DFT results

- amorphous InGaZnO4 quenched at 3 K/ps, O atom (bonded to 2 In, 1 Ga and 1 Zn at 1.89 to 2.25 Å), pristine, quenched model 8: r²SCAN (remark: such values missed their lab check; a learned potential made the glass) ¹⁷O QCC (C_Q) 1.64 MHz, asymmetry parameter η of the electric field gradient tensor 0.62